First-principles data

compound, space group, system, method, remark, result
P21/c-phase ZrO2 with an uncompensated oxygen-vacancy concentration of 1.56% of oxygen sites, -, "supercell of Zr32O63, σ_ij = 0 for all components", HSE06 on r²SCAN+rVV10 geometries, not checked against measurements, calculated band gap (counting any defect levels) 2.20 eV
a-InGaZnO4 at a low density of 4.75 g/cm³, -, "O atom (bonded to 2 In and 1 Ga at 1.80 to 2.29 Å), quenched sample no. 6, free of defects", HSE06 on r²SCAN geometries, such values missed their lab check; a learned potential made the glass, quadrupole coupling C_Q of ¹⁷O -5.20 MHz
α-cristobalite SiO2(101) with 4.9 single silanols per nm², -, "reaction O-GaMe2* + H2O → O-GaMe(OH)* + CH4 (co-reactant's ligand exchange; following O-H* + GaMe3 → O-GaMe2* + CH4; the grafted Ga is bonded to one O and one OH of the surface), 1.63 nm² cell", transition-state theory on r²SCAN+rVV10, this method missed its lab check on barriers, "log10 of the rate constant of crossing the barrier in s⁻¹ (from the adsorbed state, 400 °C) 3.9"
amorphous In-Ga-Zn oxide (In:Ga:Zn = 4:2:3), -, "In atom (bonded to 5 O; 3.57 Å from the defect) at an O vacancy (charge 0; the missing O was bonded to 2 In and 1 Ga; nearest metals Ga at 1.4 Å, In at 1.8 Å, In at 2.3 Å, Zn at 2.7 Å and Zn at 3.4 Å)", LAK on r²SCAN geometries, "such values missed their lab check, which had only other elements; a learned potential made the glass; the sign means little, as η is near 1", quadrupole coupling C_Q of ¹¹⁵In -163 MHz
"SiH3(NMe2) adsorbed on bare TiN(111), ending in Ti", -, "adsorbed without dissociation, 1.08/nm²", vdW-DF2, "at best metastable, as a reacted form is lower in r2SCAN+rVV10", shortest bond from adsorbate Si to surface Ti 2.59 Å
bare Mo(110) surface, -, "reaction MoO2Cl2 → MoOCl2* + O* at a full inhibitor layer of CF3COOH (bound by CF3COOH → C2OF3* + O* + ½ H2; 3.9 per nm²), surface cell area 1.54 nm²", r²SCAN+rVV10, its electronic state is in doubt, Bader charge of the reacting O atom at the transition state -1.05 e
CaGe2Ni2, "I4/mmm, tetragonal", -, DFT (r2SCAN), not checked against measurements, electron-phonon coupling constant λ 0.437; transport electron-phonon coupling constant λ_tr (along a) 0.525; transport electron-phonon coupling constant λ_tr (along c) 0.408; logarithmic average phonon energy ω_log 13.1 meV
bixbyite In2O3, Ia-3, "Mo on In's site, on the In site with 6 O neighbours at a mean 2.19 Å, net spin 1 μB at charge +2 and 2 μB at charge +1, in a metastable form at charge +2", hybrid DFT (HSE06), such values missed their lab check, "relaxation energy (charge +2, from the geometry of charge +1) 0.89 eV; Huang Rhys factor (charge +2, from the geometry of charge +1) 15; effective phonon energy (charge +2, along the +2/+1 configuration coordinate) 54 meV; relaxation energy (charge +1, from the geometry of charge +2) 0.88 eV; Huang Rhys factor (charge +1, from the geometry of charge +2) 16; effective phonon energy (charge +1, along the +2/+1 configuration coordinate) 52 meV"
elementary step SiCl* + H* → HCl* + Si* on NiSi2(111) with Si termination, -, -, RPBE//rev-vdW-DF2, not checked against measurements, reaction energy (each species adsorbed separately) 0.69 eV
AsB, "F-43m, cubic", "coherent twin boundary with (111) as the twin plane, twinned by rotation, not reflection, boundary recurring every 36 Å", HSE06 on r²SCAN geometries, not checked against measurements, calculated band gap without the fault 1.827 eV
"β-Si3N4(0001) surface with OH and NH densities of 6.0 and 6.0 nm⁻², respectively", -, "reaction O-H* + Ru(acac)3 → O-Ru(acac)2* + Hacac (Ru(acac)3 = tris(acetylacetonato)ruthenium), 1.50 nm² surface unit cell, gas-phase pressure of 10 Pa", transition-state theory on r²SCAN+rVV10, "not checked against measurements; a lower, reacted state exists; the slab has a lower form", Arrhenius activation energy of desorption of the gaseous product (250 °C) 1.33 eV; log10 of the prefactor of desorption of the gaseous product in s⁻¹ (250 °C) 19.2; log10 of the rate constant of desorption of the gaseous product in s⁻¹ (250 °C) 6.3
zinc-blende GeSi, -, "Ta dopant on a Si site (Ta(Si)), an ordered alloy, charge +1, atom: Si with 4 Ge at 2.42 to 3.11 Å and 1 Ta at 2.48 Å, 2.5 Å from the defect", PBEsol ΔSCF on r²SCAN geometries, "such values missed their lab check; one k-point can split like atoms by about 0.3 eV; the frozen core may make Si's shifts 10 to 20% too large; less sure, as charge may have moved towards the hole", core-level Si 2p binding-energy shift (relative to the perfect crystal) 0.18 eV
surface reaction Ir(CH2CHCH2)(CO)3* + O* ⟶ Ir(CH2CHCH2)(CO)2* + CO2* on the Ir(111) slab, -, -, harmonic transition-state theory on RPBE//rev-vdW-DF2, "a lower path, on which other bonds change too, may exist; only an estimate, as no saddle converged; further bonds break past the saddle", "log10 of the backward rate constant in s⁻¹ (300 °C, per site at unit coverages) -5.9"
TiN(111)/orthorhombic Hf0.5Zr0.5O2/TiN(111) stack with 5.6 additional O atoms per nm², -, "O atom (bonded to 3 Ti at 2.08 to 2.16 Å, 1 Al at 2.11 Å and 1 Hf at 2.15 Å; bonded to the added Al; 1.2 Å outside the electrode's outer plane that the polarization points towards) at Al on N's site (in the electrode's outer plane that the polarization points towards) in a stack", PBEsol ΔSCF on r²SCAN geometries, atoms' shifts narrowly missed their lab check; one small model of the interface; the oxide has a head-to-head domain wall; includes a wider rearrangement of the stack; atoms move off their sites, core-level O 1s binding-energy shift (relative to the same atom without the defect) 0.53 eV; initial-state part of the O 1s shift (relative to the same atom without the defect) 0.48 eV; final-state (screening) part of the O 1s shift (relative to the same atom without the defect) 0.05 eV
wurtzite AlN with Lu on 16.7% of the cation sites, -, "stress-free, one quasi-random Al40Lu8N48 cell", HSE06 on r²SCAN+rVV10 geometries, this method missed its lab check, calculated band gap (counting any defect levels) 4.92 eV
an isolated pair of neutral Ar and Cu atoms, -, "lowest electronic state found, relative to the separate atoms", scalar-relativistic Hartree-Fock, not checked against measurements, interaction energy (0.2 Å apart) 9827.1 eV; interaction energy (0.25 Å apart) 6103.9 eV; interaction energy (0.3 Å apart) 3930.2 eV; interaction energy (0.35 Å apart) 2637.8 eV; interaction energy (0.4 Å apart) 1849.5 eV; interaction energy (0.45 Å apart) 1348.8 eV